Relaxed structures from a DFT study of one Ar atom on free-standing graphene with a 16-atom hole (four rings, fused as in pyrene) whose 10 rim atoms are replaced by O

They can include metastable forms, forms that only their symmetry keeps from distorting, and reference structures, such as a clean host or a free molecule. Many lattices were held, and may come from another functional. Learned potentials proposed many of the starting structures, and made any amorphous part.

A sheet (102 C and 10 O atoms), relaxed in r2SCAN+rVV10:
112
Lattice="19.6483 0 0 -9.8242 17.0159 0 0 0 14" pbc="T T F"
C 11.684 0.349 6.999
C 14.18 0.332 7
O 4.26 0.438 7
C 6.722 0.355 6.999
C 9.203 0.355 6.999
C 14.198 1.737 7
C 4.335 1.8 6.999
C 6.757 1.763 6.999
C 9.218 1.766 6.999
C 11.702 1.762 6.999
O 3.11 2.413 6.999
C 12.947 2.447 6.999
C 5.515 2.48 6.999
C 7.98 2.469 6.999
C 10.459 2.477 6.998
O 15.399 2.451 7
C 3.029 3.842 6.999
C 15.417 3.849 7
O -1.754 3.91 7
O 0.532 3.901 6.999
C 5.504 3.912 6.999
C 7.981 3.898 6.999
C 10.456 3.886 6.998
C 12.937 3.873 6.999
C 1.811 4.546 6.999
C 4.268 4.585 6.999
C 6.738 4.608 6.998
C 9.209 4.6 6.998
C 11.698 4.588 6.998
C 14.177 4.578 6.999
C 16.625 4.567 7
C -0.611 4.656 7
C -3.056 6.001 6.999
C -0.612 6.018 7
C 1.834 5.99 6.999
C 4.283 6.011 6.999
C 6.747 6.026 6.999
C 9.209 6.025 6.999
C 11.685 6.015 6.999
C 14.148 5.998 6.999
C -1.855 6.735 7
C 0.633 6.724 7
C 3.062 6.716 6.999
C 5.518 6.728 6.999
C 7.983 6.733 6.999
C 10.444 6.738 6.999
C 12.907 6.717 6.999
C 15.363 6.72 6.999
C -4.297 8.149 6.999
C -1.855 8.147 7
C 0.619 8.142 7
C 3.065 8.144 6.999
C 12.902 8.147 6.999
C 5.521 8.155 6.999
C 7.977 8.158 6.999
C 10.437 8.152 6.999
C -3.082 8.868 7
C -0.617 8.863 7
C 1.843 8.857 7
C 4.299 8.86 6.999
C 6.755 8.871 6.999
C 9.201 8.873 6.999
C 11.674 8.868 6.999
C 14.116 8.866 6.999
C -5.543 10.294 6.999
C -3.087 10.298 7
C -0.624 10.277 7
C 1.837 10.282 7
C 4.302 10.287 7
C 6.758 10.298 7.001
C 9.187 10.29 7
C 11.674 10.28 6.999
C -4.328 11.017 7
C -1.865 11 7
C 0.611 10.989 7
C 3.073 10.989 7.001
C 5.537 11.004 7.001
C 7.986 11.025 7.001
C 10.432 10.997 7
C 12.876 11.014 6.999
C -6.805 12.448 7
C -4.357 12.437 7
C -1.878 12.427 7
C 0.611 12.415 7.001
C 3.081 12.407 7.001
C 5.552 12.43 7.002
C 10.431 12.359 7
C 8.009 12.469 7.001
C -3.117 13.142 7
C -0.636 13.128 7
C 1.839 13.117 7.001
C 4.316 13.103 7.002
O 9.288 13.114 7
O 11.573 13.105 7
C -5.597 13.166 7
C 6.791 13.172 7.001
C -0.639 14.538 7
C 1.84 14.546 7
C 4.305 14.535 7.001
O -5.58 14.564 7
C -3.127 14.568 7
O 6.71 14.602 7.001
C 0.602 15.249 7
C 5.484 15.215 7.001
C -4.378 15.278 7
C -1.882 15.253 7
C 3.062 15.252 7.001
O 5.56 16.577 7.001
C -4.36 16.683 7
C -1.864 16.666 7
C 0.617 16.66 7
C 3.097 16.659 7

A sheet (1 Ar, 102 C and 10 O atoms), relaxed in r2SCAN+rVV10:
113
Lattice="19.6483 0 0 -9.8242 17.0159 0 0 0 14" pbc="T T F"
C 11.688 0.348 6.227
C 14.185 0.332 6.228
O 4.264 0.437 6.223
C 6.727 0.355 6.224
C 9.207 0.354 6.225
C 14.202 1.737 6.229
C 4.34 1.799 6.224
C 6.762 1.763 6.224
C 9.223 1.766 6.226
C 11.707 1.761 6.228
O 3.114 2.412 6.223
C 12.951 2.446 6.229
C 5.519 2.479 6.224
C 7.985 2.469 6.225
C 10.464 2.477 6.227
O 15.404 2.451 6.229
C 3.033 3.841 6.224
C 15.421 3.849 6.228
O -1.75 3.909 6.224
O 0.536 3.9 6.224
C 5.509 3.911 6.224
C 7.986 3.898 6.225
C 10.46 3.886 6.227
C 12.941 3.873 6.228
C 1.815 4.545 6.224
C 4.272 4.584 6.223
C 6.743 4.608 6.224
C 9.213 4.599 6.225
C 11.703 4.588 6.227
C 14.181 4.577 6.228
C 16.629 4.566 6.227
C -0.607 4.655 6.227
C -3.052 6 6.227
C -0.608 6.017 6.226
C 1.838 5.989 6.224
C 4.287 6.01 6.222
C 6.751 6.025 6.223
C 9.213 6.025 6.225
C 11.689 6.014 6.227
C 14.152 5.997 6.227
C -1.85 6.734 6.226
C 0.637 6.724 6.224
C 3.066 6.716 6.222
C 5.522 6.727 6.222
C 7.987 6.733 6.223
C 10.448 6.737 6.225
C 12.911 6.716 6.227
C 15.367 6.72 6.227
C -4.292 8.148 6.226
C -1.85 8.146 6.224
C 0.623 8.141 6.223
C 3.069 8.143 6.222
C 12.906 8.146 6.226
C 5.525 8.154 6.222
C 7.982 8.157 6.223
C 10.442 8.151 6.225
C -3.078 8.867 6.224
C -0.613 8.862 6.223
C 1.847 8.857 6.222
C 4.303 8.86 6.222
C 6.759 8.87 6.222
C 9.205 8.873 6.224
C 11.679 8.867 6.225
C 14.121 8.865 6.225
C -5.538 10.294 6.224
C -3.083 10.298 6.223
C -0.619 10.276 6.222
C 1.842 10.281 6.222
C 4.307 10.286 6.222
C 6.763 10.298 6.223
C 9.191 10.29 6.224
C 11.679 10.279 6.225
C -4.323 11.016 6.223
C -1.861 10.999 6.222
C 0.615 10.989 6.222
C 3.078 10.988 6.222
C 5.541 11.003 6.223
C 7.99 11.024 6.224
C 10.437 10.997 6.225
C 12.88 11.013 6.224
C -6.801 12.447 6.224
C -4.353 12.436 6.223
C -1.874 12.426 6.222
C 0.615 12.414 6.222
C 3.086 12.406 6.223
C 5.556 12.429 6.225
C 10.436 12.358 6.225
C 8.014 12.468 6.225
C -3.112 13.141 6.222
C -0.632 13.128 6.222
C 1.843 13.116 6.223
C 4.32 13.103 6.225
O 9.292 13.113 6.224
O 11.578 13.104 6.224
C -5.593 13.165 6.223
C 6.795 13.172 6.226
C -0.635 14.537 6.223
C 1.844 14.545 6.225
C 4.31 14.535 6.227
O -5.575 14.563 6.223
C -3.122 14.567 6.223
O 6.715 14.602 6.226
C 0.606 15.248 6.224
C 5.489 15.215 6.229
C -4.373 15.277 6.223
C -1.878 15.252 6.223
C 3.067 15.251 6.227
O 5.565 16.577 6.227
C -4.356 16.682 6.223
C -1.859 16.666 6.224
C 0.622 16.659 6.226
C 3.102 16.659 6.228
Ar 18.237 0.884 7.778

A sheet (1 Ar, 102 C and 10 O atoms), relaxed in r2SCAN+rVV10:
113
Lattice="19.6483 0 0 -9.8242 17.0159 0 0 0 14" pbc="T T F"
C 14.181 0.335 6.915
O 4.261 0.44 6.915
C 6.724 0.358 6.915
C 9.204 0.358 6.915
C 11.685 0.351 6.915
C 14.199 1.74 6.915
C 4.336 1.802 6.916
C 6.758 1.766 6.915
C 9.219 1.769 6.915
C 11.703 1.765 6.915
O 3.11 2.415 6.916
C 12.948 2.45 6.915
C 5.515 2.483 6.916
C 7.981 2.472 6.915
C 10.46 2.48 6.915
O 15.401 2.454 6.914
C 3.03 3.845 6.917
O -1.753 3.913 6.916
O 0.533 3.903 6.916
C 5.505 3.915 6.917
C 7.982 3.901 6.916
C 10.457 3.889 6.916
C 12.938 3.876 6.915
C 15.418 3.852 6.915
C 1.811 4.549 6.917
C 4.269 4.588 6.918
C 6.739 4.611 6.917
C 9.21 4.603 6.916
C 11.699 4.591 6.915
C 14.178 4.581 6.915
C 16.626 4.57 6.915
C -0.611 4.659 6.916
C -3.055 6.004 6.915
C -0.611 6.02 6.916
C 1.835 5.993 6.917
C 4.284 6.014 6.918
C 6.748 6.029 6.918
C 9.21 6.028 6.917
C 11.686 6.018 6.916
C 14.149 6.001 6.915
C -1.854 6.738 6.915
C 0.634 6.727 6.916
C 3.063 6.719 6.918
C 5.518 6.731 6.918
C 7.984 6.736 6.918
C 10.445 6.741 6.917
C 12.908 6.72 6.915
C 15.364 6.723 6.915
C 0.62 8.144 6.916
C 3.066 8.147 6.918
C 12.903 8.15 6.915
C -4.295 8.152 6.915
C -1.853 8.15 6.915
C 5.522 8.157 6.918
C 7.978 8.16 6.918
C 10.438 8.155 6.917
C -3.081 8.871 6.915
C -0.616 8.866 6.915
C 1.844 8.86 6.917
C 4.3 8.863 6.918
C 6.756 8.874 6.918
C 9.202 8.876 6.917
C 11.675 8.871 6.916
C 14.118 8.869 6.915
C -5.542 10.297 6.915
C -3.086 10.301 6.914
C -0.623 10.28 6.915
C 1.838 10.284 6.916
C 4.303 10.29 6.918
C 6.759 10.301 6.918
C 9.188 10.293 6.917
C 11.676 10.283 6.916
C -4.327 11.02 6.914
C -1.864 11.003 6.914
C 0.612 10.992 6.916
C 3.074 10.992 6.917
C 5.538 11.006 6.918
C 7.987 11.027 6.918
C 10.433 11.001 6.917
C 12.877 11.017 6.915
C -4.356 12.44 6.914
C -1.877 12.429 6.914
C 0.612 12.418 6.915
C 3.082 12.409 6.917
C 5.553 12.433 6.918
C 10.432 12.362 6.916
C -6.804 12.451 6.915
C 8.01 12.472 6.917
C -3.116 13.144 6.914
C -0.635 13.131 6.914
C 1.84 13.119 6.916
C 4.317 13.106 6.917
O 9.289 13.117 6.916
O 11.575 13.108 6.915
C -5.596 13.169 6.914
C 6.792 13.175 6.917
C -0.638 14.54 6.914
C 1.841 14.548 6.915
C 4.307 14.538 6.916
O -5.579 14.566 6.913
C -3.126 14.571 6.914
O 6.712 14.605 6.917
C 5.486 15.218 6.916
C -4.377 15.28 6.914
C -1.881 15.256 6.914
C 0.603 15.251 6.915
C 3.064 15.255 6.916
O 5.561 16.58 6.916
C -4.359 16.685 6.915
C -1.863 16.669 6.914
C 0.618 16.663 6.915
C 3.099 16.662 6.915
Ar 9.873 16.723 7.087
